First-principles data

a near-interface Al dangling bond with three N back bonds for Si₃N₄ on polar-oriented Al₀.₂₅Ga₀.₇₅N (0.7 Å into the Al0.25Ga0.75N from interface 1, the metal face, (0001), of Al0.25Ga0.75N against Si3N4, total charge 0, reaction: among the atoms of Al-H + HF, a step that breaks Al-H and N-H and forms H-H) was studied in HISS (remark: one path at one site in one model; not checked against measurements), where its initial-state energy relative to the isolated neutral passivated site and gas-phase HF equals -0.69 eV, its final-state energy relative to the isolated neutral passivated site and gas-phase HF equals -0.89 eV and its ΔE(∞), reactants and products each at infinite separation equals -1.82 eV.
a Si dangling bond (backed by three N) near the interface of Si3N4 on the polar faces of GaN (5.1 Å into the amorphous Si3N4 from interface 2, the N face, (000-1), of GaN against Si3N4, total charge 0, reaction: Si-H + HF → Si-F + H2) was studied in RPBE (remark: one path at one site in one model; not checked against measurements), where its initial-state energy relative to the isolated neutral passivated site and gas-phase HF equals 0.72 eV, its energy of the transition state with respect to a lone neutral passivated site and a free HF molecule equals 2.29 eV, its final-state energy relative to the isolated neutral passivated site and gas-phase HF equals 1.72 eV and its ΔE(∞), reactants and products each at infinite separation equals -0.90 eV.
an As DB (AsGaIn back-bonded) near Al₂O₃/In₀.₅Ga₀.₅As(001) with As termination (1.3 Å into the In0.5Ga0.5As from interface 1, the upper As-terminated (001) face of In0.5Ga0.5As against Al2O3, total charge 0, reaction: As-H + HF → As-F + H2) was studied in HISS (remark: one path at one site in one model; an end point may not be fully relaxed; the path dips below its start; not checked against measurements), where its initial-state energy relative to the isolated neutral passivated site and gas-phase HF equals 0.03 eV.
Within RPBE, a Si dangling bond (backed by three Si, a centre of the Pb family) near the interface of Si₂N₂O/Si(001) (0.8 Å into the Si from interface 1, total charge 0, reaction: Si-H + HF → Si-F + H2) (remark: one path at one site in one model; an end point may not be fully relaxed; not checked against measurements) is found to have an initial-state energy relative to the isolated neutral passivated site and gas-phase HF of 1.21 eV, an energy of the transition state with respect to a lone neutral passivated site and a free HF molecule of 1.41 eV, a final-state energy relative to the isolated neutral passivated site and gas-phase HF of 0.39 eV and a ΔE(∞), reactants and products each at infinite separation of -0.61 eV.
Within hybrid DFT (HSE06), a Si dangling bond (backed by three Si, a centre of the Pb family) near the interface of SiO2 on Si(001) (model 2) (1.2 Å into the Si from interface 2, total charge 0, reaction: Si-H + HF → Si-F + H2) (remark: one path at one site in one model; not checked against measurements) is found to have an initial-state energy relative to the isolated neutral passivated site and gas-phase HF of 0.12 eV and a ΔE(∞), reactants and products each at infinite separation of -0.57 eV.
A Si dangling bond (backed by two Si and one Ge, a model of the Pb1 centre) near the interface of SiO₂ on Si₀.₇₅Ge₀.₂₅(001) with the in-plane lattice parameter of the Si₀.₇₅Ge₀.₂₅ fixed to that of Si (1.0 Å into the Si0.75Ge0.25 from interface 1, total charge 0, reaction: Si-H + HF → Si-F + H2) was studied in r2SCAN+rVV10 (remark: one path at one site in one model; the reactants have a lower arrangement; not checked against measurements), where its initial-state energy relative to the isolated neutral passivated site and gas-phase HF equals -0.26 eV.
near-interface trivalent silicon (two N back bonds, one O back bond), Si₄O₅N₂ on Si(001) (1.9 Å into the amorphous Si4O5N2 from interface 1, total charge 0, reaction: Si-H + HF → Si-F + H2) was studied in hybrid DFT (HSE06) (remark: one path at one site in one model; not checked against measurements), where its initial-state energy relative to the isolated neutral passivated site and gas-phase HF equals -0.24 eV, its energy of the transition state with respect to a lone neutral passivated site and a free HF molecule equals 1.51 eV, its final-state energy relative to the isolated neutral passivated site and gas-phase HF equals -1.17 eV and its ΔE(∞), reactants and products each at infinite separation equals -1.17 eV.